DFT results

| compound | space group | case | method | remark | result |
|---|---|---|---|---|---|
| Ni₂SiGe | Fm3̄m, no. 225 | pressure: 12 GPa | DFT-r2SCAN | - | lowest zone-centre optic mode frequency (negative when imaginary) 156.5 cm^-1 |
| Sc₂Mg₂O₅ | P6₃/mmc, no. 194 | - | rigid-ion Morse (force field) | - | lowest zone-centre optic mode frequency (negative when imaginary) 48.36 cm^-1 |
| Ir₈Re | I4/mmm, no. 139 | - | DFT-PBEsol | - | lowest zone-centre optic mode frequency (negative when imaginary) 115.6 cm^-1 |
| Cs3RbK2P2 | P3m1 | - | PET-MAD-S 1.6 (machine-learned potential) | - | lowest zone-centre optic mode frequency (negative when imaginary) 37.23 cm^-1 |
| GaRu₃Cr₂ | P4/mmm, no. 123 | - | SevenNet-0 (machine-learned potential) | - | lowest zone-centre optic mode frequency (negative when imaginary) 71.90 cm^-1 |
| RbNCO | R3m, no. 160 | keeping the KNCO lattice | optB88-vdW | - | lowest zone-centre optic mode frequency (negative when imaginary) 172.0 cm^-1 |
| GeSiO₄ | Cmmm, no. 65 | keeping the SnSiO₄ lattice | DFT-PBEsol | - | lowest zone-centre optic mode frequency (negative when imaginary) 167.7 cm^-1 |
| Ba5Al6 | P-6m2 | - | DFT-HSE06 | - | lowest zone-centre optic mode frequency (negative when imaginary) 50.66 cm^-1 |
| NiHfC₂ | P4/nmm, no. 129 | - | DFT-HSE06 | - | lowest zone-centre optic mode frequency (negative when imaginary) 59.95 cm^-1 |
| CoMn₂Ge | P4/mmm, no. 123 | - | DFT-PBEsol | - | lowest zone-centre optic mode frequency (negative when imaginary) 189.6 cm^-1 |
| MoMgSe₄ | P2/c, no. 13 | - | PET-MAD-S 1.6 (machine-learned potential) | - | lowest zone-centre optic mode frequency (negative when imaginary) 33.25 cm^-1 |
| Hg₂Cd₃S₃Te₂ | I4̄m2, no. 119 | - | PET-OMAD-S (machine-learned potential) | - | lowest zone-centre optic mode frequency (negative when imaginary) 14.90 cm^-1 |
| HfLi₂F₆ | P3̄1m, no. 162 | - | DFT-r2SCAN | - | lowest zone-centre optic mode frequency (negative when imaginary) 157.3 cm^-1; mean high-frequency relative permittivity 2.228; directionally averaged long-wavelength refractive index 1.493; double refraction (n_e − n_o) 0.007 |
| Pb₄MgS₅ | R3̄m, no. 166 | - | PET-MAD-S 1.6 (machine-learned potential) | - | lowest zone-centre optic mode frequency (negative when imaginary) 32.41 cm^-1 |
| FeAlAu₂O₄ | R3̄m, no. 166 | - | PET-OMat-S (machine-learned potential) | - | lowest zone-centre optic mode frequency (negative when imaginary) 63.07 cm^-1 |
| PdPtCo₂ | Pmmm, no. 47 | - | PET-OMat-S (machine-learned potential) | - | lowest zone-centre optic mode frequency (negative when imaginary) 91.16 cm^-1 |
| In₂AlCu₃Rh₆ | C2/m, no. 12 | - | DFT-PBEsol | - | lowest zone-centre optic mode frequency (negative when imaginary) 56.70 cm^-1 |
| ReMn2Ga | Fm-3m | - | AM05 | - | lowest zone-centre optic mode frequency (negative when imaginary) 110.9 cm^-1 |
| Ga₆Cs | Pm3̄m, no. 221 | - | DFT-PBEsol | - | lowest zone-centre optic mode frequency (negative when imaginary) 28.71 cm^-1 |
| BaCu2S2 | I4/mmm | +0.75% uniaxial strain along [110] | DFT-r2SCAN | doubtful: the differences between the cells may be largely numerical noise or rounding | lowest zone-centre optic mode frequency (negative when imaginary) 72.03 cm^-1 |
| Li2Y2SiS6 | Cc | - | SevenNet-0 (machine-learned potential) | - | lowest zone-centre optic mode frequency (negative when imaginary) 39.00 cm^-1 |
| CS₂ | Pnma, no. 62 | pressure: 1.5 GPa | r2SCAN+D3(BJ) | - | lowest zone-centre optic mode frequency (negative when imaginary) 31.56 cm^-1 |
| Sc4RhCo3 | P4/mmm | - | SevenNet-l3i5 (machine-learned potential) | - | lowest zone-centre optic mode frequency (negative when imaginary) 46.88 cm^-1 |
| Ga₅AuRu₄ | P4/mmm, no. 123 | - | PET-MAD-S 1.6 (machine-learned potential) | - | lowest zone-centre optic mode frequency (negative when imaginary) 40.80 cm^-1 |
| Si₂H₂Cl₄ | P2₁/c, no. 14 | - | SevenNet-0+D3(BJ) (machine-learned potential) | - | lowest zone-centre optic mode frequency (negative when imaginary) 33.58 cm^-1 |
| Mo₃Se₃S₂Te | Cm, no. 8 | - | GFN1-xTB (tight binding) | doubtful: it relaxed to a cell whose proportions differ from the given one's by over 8% | lowest zone-centre optic mode frequency (negative when imaginary) 88.21 cm^-1 |
| MgGaInO₄ | R3m, no. 160 | - | DFT-PBEsol | - | lowest zone-centre optic mode frequency (negative when imaginary) 98.00 cm^-1; mean high-frequency relative permittivity 4.013; directionally averaged long-wavelength refractive index 2.003; double refraction (n_e − n_o) -0.054 |
| C₂₄H₁₂B₂N₄S₄ | P1̄, no. 2 | - | rVV10 | - | lowest zone-centre optic mode frequency (negative when imaginary) 36.67 cm^-1 |
| Ga₄Ni₅Mn | P4/mmm, no. 123 | - | PET-OMat-S (machine-learned potential) | - | lowest zone-centre optic mode frequency (negative when imaginary) 66.92 cm^-1 |
| VTaSi | P4/nmm, no. 129 | - | SevenNet-0 (machine-learned potential) | - | lowest zone-centre optic mode frequency (negative when imaginary) 83.78 cm^-1 |
| Pd3Au4 | Immm | - | EAM (force field) | - | lowest zone-centre optic mode frequency (negative when imaginary) 36.42 cm^-1 |
| AlPt₂Mg | P4/mmm, no. 123 | - | PET-OMAD-S (machine-learned potential) | - | lowest zone-centre optic mode frequency (negative when imaginary) 75.24 cm^-1 |